crystal; space group; theory; ΔE_f [eV per atom]
TiNbCN; R3m, no. 160; DFT-r2SCAN; -1.23
Y4Si3 (yttrium silicide); I-43d, no. 220; DFT-HSE06; -0.83
KNaCaSiS4; P21, no. 4; DFT-HSE06; -1.42
1T-chromium ditelluride; P-3m1, no. 164; DFT-r2SCAN; -0.37